First-principles data

BaCu2MnBr8 (space group C2/m)
functional: r2SCAN+U+rVV10
Br 4p orbital occupancy per atom: 5.6
bromine 4p band centre (filled states only, valence band top at zero): -2.06 eV

monoclinic Au₃Ca₃Zn (space group C2/m)
functional: r²SCAN
Au 5d orbital occupancy per atom: 9.8
occupied Au 5d band centre relative to E_F: -4.86 eV
Zn 3d orbital occupancy per atom: 10
occupied Zn 3d band centre relative to E_F: -7.63 eV